r2SCAN run on amorphous In-Ga-Zn oxide (In:Ga:Zn = 2:1:3), O atom (bonded to 3 In and 1 Zn at 2.09 to 2.32 Å), defect-free, quenched sample 6 (remark: such values missed their lab check; a learned potential made the glass) finished: quadrupole coupling C_Q of ¹⁷O = -2.68 MHz, field-gradient asymmetry η = 0.29
r²SCAN-D4//rev-vdW-DF2 run on solid Cr(C6H7N)(CO)3 (C6H7N has SMILES Nc1ccccc1), molecular crystal in the P1̄ structure, primitive cell of 2 formula units (remark: the same calculation in rev-vdW-DF2 missed its lab check on differences between like compounds) finished: static sublimation energy (no vibrations) = 124.5 kJ/mol, sublimation enthalpy at 298 K = 118.2 kJ/mol, D4 dispersion part of the static sublimation energy = 52.2 kJ/mol
transition-state theory with Eckart tunneling on ωB97M-V//ωB97X-D3(BJ) run on gas-phase silylation reaction BBr₃ + SiHCl₃ → BBr₂SiCl₃ + HBr (remark: not checked against measurements) finished: log10 of the rate constant in cm³ molecule⁻¹ s⁻¹ (100 °C, high-pressure limit) = -37.5, log10 of the rate constant in cm³ molecule⁻¹ s⁻¹ (200 °C, high-pressure limit) = -32.8, log10 of the rate constant in cm³ molecule⁻¹ s⁻¹ (300 °C, high-pressure limit) = -29.7, log10 of the rate constant in cm³ molecule⁻¹ s⁻¹ (400 °C, high-pressure limit) = -27.4
PBEsol run on amorphous SiO2 with 4.1 OH per nm², band of the Hf-Cl stretch of Cl bonded to Hf (one mode per cell) at the reacting site before the step (O)2HfCl2* + H2O → (O)2HfCl(OH)* + HCl (earlier: HfCl4 binds at O-H and loses Cl as HCl, then the grafted group loses Cl as HCl to another O-H), 1.5 nm² cell (remark: such values missed their lab check in r2SCAN+rVV10; one small patch, and a learned potential made the glass; less sure, as it couples to atoms that were held) finished: harmonic wavenumber = 393 cm-1
ωB97X-D3(BJ) run on gaseous MnCp(C2H4)(CO)2, name: dicarbonyl(cyclopentadienyl)(ethylene)manganese finished: shortest Mn-C distance (center to ligand) = 1.786 Å, longest Mn-C distance (center to ligand) = 2.166 Å, C-Mn-C angle = 91 degrees, C-Mn-C2H4 angle = 94 degrees, C-Mn-Cp angle = 122 degrees, C2H4-Mn-Cp angle = 125 degrees
r2SCAN run on KTaO₃ (potassium tantalum oxide) in No. 221, (100)-oriented surface, cubic perovskite structure, 16.0 Å slab, relaxed in the 1×1 cell, cut between atomic planes 2.00 Å apart, with K and O outermost on one side and Ta and O on the other, on the side cut with Ta and O outermost, for the K atom 2.20 Å below the outermost atom (remark: may depend on the slab's thickness) finished: outward displacement from the bulk site = 0.01 Å, lateral displacement from the bulk site = 0.00 Å, Bader charge = 0.84 e, shortest K-O distance = 2.783 Å
r2SCAN run on amorphous oxide of Ga and Zn in the atomic ratio 2:1, Ga atom (bonded to 4 O; to 5 O without the defect; 2.72 Å from the defect) at interstitial H (charge -1; as a hydroxyl; nearest metals Ga at 2.3 Å, Zn at 2.5 Å, Ga at 2.7 Å, Zn at 2.8 Å and Ga at 2.9 Å) (remark: such values missed their lab check; a learned potential made the glass; metals trap two of the electrons) finished: quadrupole coupling C_Q of ⁷¹Ga = -13.9 MHz, field-gradient asymmetry η = 0.72
HSE06+D3(BJ) run on near-interface O dangling bond bonded to two Al for a-Al₂O₃ on 1L-MoS₂, 2.1 Å into the amorphous Al2O3 from interface 2, total charge 0, reaction: O-H → bare O + H on a nearby anion (remark: one path at one site in one model; not checked against measurements) finished: forward barrier = 1.44 eV, reverse barrier = 0.43 eV, reaction energy (final less initial state) = 1.01 eV
r2SCAN run on amorphous phase of In-Ga-Zn-O with 10:1:1 cation stoichiometry, O vacancy holding one H (charge -1; with two electrons trapped on metals) (remark: not checked against measurements; a learned potential made the glass; without the cell's charged background, about 0.2 eV higher per unit of positive charge; with the core hole its sign may differ; most sites may ionize in a larger cell; some sites aren't minima in HSE06; some sites include a lasting rearrangement of the glass; most sites are probably less stable than at charge +1) finished: initial-state O 1s binding-energy shift (averaged over the O within 4 Å of the defect, relative to the same atoms without it, mean over 23 sites) = -0.03 eV, initial-state O 1s binding-energy shift (averaged over the O within 4 Å of the defect, relative to the same atoms without it, lowest of 23 sites) = -0.16 eV, initial-state O 1s binding-energy shift (averaged over the O within 4 Å of the defect, relative to the same atoms without it, highest of 23 sites) = 0.21 eV
r²SCAN on HSE06 geometries run on monoclinic ZrO2 in P21/c, N on O's site next to Y on Zr's site, charge +3, spin 1/2, on the O site with 3 Zr at a mean 2.09 Å, about C1 symmetry, nucleus: Zr with 7 O at 2.02 to 2.35 Å, 3.15 Å from the atom with the most spin (remark: the isotropic part lacks core polarization; in a test radical the isotropic part was over 25% off the all-electron value) finished: axial ⁹¹Zr hyperfine coupling b (A∥ = a + 2b) = -2.31 MHz
HSE06 run on rutile titanium(IV) oxide in No. 136, Ru-for-Ti substitution (Ru_Ti), N↑ − N↓ equivalent to 1 μB at q = +3 and 2 μB at q = +2 (remark: depends on the cell's size; the host also self-traps holes; from an extrapolated curve; such barriers missed their lab check, and real ones can be far lower) finished: classical capture barrier from the configuration-coordinate curves (hole capture at charge +2) = 0.04 eV, Marcus capture barrier (hole capture at charge +2) = 0.04 eV
PBE0-D3(BJ)//ωB97X-D3(BJ) run on intermediate local minimum on the PES of the gas-phase insertion RhCl₃ + SiHCl → Rh(SiHCl₂)Cl₂, singlet state, old and new bonds both present (remark: not checked against measurements; a ground state's spin is unsure) finished: enthalpy at 298 K relative to the separated reactants = -381.5 kJ/mol